[DFT (r2SCAN)] wurtz-stannite Ag2CdGeS4: mean atomic volume = 23.0 Å³/atom
[r²SCAN+rVV10] InTiSBr5 (P2/m), orbitals: Br In S Ti: proportion of indium p states at the bottom of the conduction band of a free-standing single layer = 0.0 %, proportion of sulfur s states at the bottom of the conduction band of a free-standing single layer = 0.0 %, proportion of sulfur p states at the bottom of the conduction band of a free-standing single layer = 0.0 %, proportion of titanium s states at the bottom of the conduction band of a free-standing single layer = 0.0 %, proportion of titanium d states at the conduction-band edge of an isolated monolayer = 85 %
[DFT (r2SCAN)] LaRh3B (Pm-3m) (remark: the magnetic order is undecided): maximum magnetic moment on an individual atom = 0.20 Bohr magnetons, magnetisation μ0M = 0.08 T, magnitude of the spin polarization at the Fermi level = 30 %, FM stabilisation energy against the most favourable competing order = 2 meV per magnetic atom
[DFT (r2SCAN)] Gd2Be2O5 (C2/c), H in an interstitial position: total magnetic moment of the cell with one extra H atom relative to the pristine cell = 1 Bohr magnetons
[r²SCAN+rVV10] KPdPtGe2 (I4mm): mean atomic volume = 20.3 Å³/atom
[G0W0 from r²SCAN] SrMgOsO6 (P-31c): one-shot GW band gap = 2.71 eV
[DFT (r2SCAN)] Li2CN2 (I4/mmm): computed band-gap energy = 4.06 eV
[DFT (r2SCAN)] U2Co6Al19 (C2/m): formation energy from the elements = -0.39 eV/atom
[DFT-PBEsol] Ca3Si5/Si interface with 1/3 ML P in plane 2 and a doping concentration of 2.5 × 10²⁰ cm⁻³: work of separation (WoS) = 2.52 J/m2
[DFT (r2SCAN)] Mo9Ge (R-3m): formation energy from the elements = 0.00 eV/atom
[learned potential, on a structure that it relaxed and DFT didn't] NiInGe (R-3m), (0001) surface: E_ads(H) (MLIP relaxation and energy) = 0.08 eV, adsorption energy E_ads of CO (structure optimized and energy computed with a machine-learning interatomic potential) = -0.43 eV, difference in adsorption energies (H minus CO) from geometry optimisation with a machine-learned force field = 0.50 eV
[PBEsol] Si: silicon with 1 As and 1 B added, and 1 Si removed, in charge state +1, structure 96c257: energy change from the start = -0.38 eV